α-quartz SiO2(0001) with 9.7 geminal silanols per nm², etch step (*O)SiF3 + ClF3(g) → *OClF2 + SiF4(g) (ClF3 breaking the last Si-O back bond; once the site has reacted with 1 HF), 1.44 nm² cell / HSE06-D3(BJ)//r2SCAN+rVV10 / calculated thin-slab bandgap (before the etch step, surface states included): 7.45 eV / slab HOMO energy vs. vacuum before the reaction step: -9.12 eV / slab LUMO energy vs. vacuum before the reaction step: -1.67 eV / calculated thin-slab E_gap incl. surface states after reaction and desorption of any volatile product: 4.69 eV / position of the slab's highest occupied electronic level after the step and loss of any gaseous product (vacuum level set to zero): -9.27 eV / E_LUMO − E_vac of the slab (after the step, any gaseous product desorbed): -4.57 eV
β-Si3N4(0001) with 6.0 NH2 and 6.0 NH per nm², reaction N-GaEt2* + N2H4 → N-GaEt(NHNH2)* + C2H6 (co-reactant's ligand exchange; following N-H* + GaEt3 → N-GaEt2* + C2H6; the grafted Ga is bonded to one N and one NH2 of the surface), 1.50 nm² cell / r2SCAN+rVV10 / calculated electronic gap of the thin slab model with its surface states prior to the reaction step: 3.84 eV / calculated energy gap of the reacted thin slab including surface states once any gaseous product has left: 3.52 eV
Si(100)-2×1 with the dangling bond of every dimer atom saturated by one F, etch step (*Ge)(*Si)(*SiF)SiF + F2(g) → (*Si)(*SiF)SiF2 + *GeF (F2 breaking the Si-Ge back bond; Ge in place of one of the site's Si neighbours), A_cell = 1.18 nm² / HSE06-D3(BJ)//r2SCAN+rVV10 (remark: its k-points omit Γ, so the gap may be too wide) / calculated thin-slab bandgap (before the etch step, surface states included): 1.88 eV / slab HOMO energy vs. vacuum before the reaction step: -7.09 eV / slab LUMO energy vs. vacuum before the reaction step: -5.20 eV / calculated thin-slab E_gap incl. surface states after reaction and desorption of any volatile product: 2.08 eV / position of the slab's highest occupied electronic level after the step and loss of any gaseous product (vacuum level set to zero): -7.35 eV / E_LUMO − E_vac of the slab (after the step, any gaseous product desorbed): -5.26 eV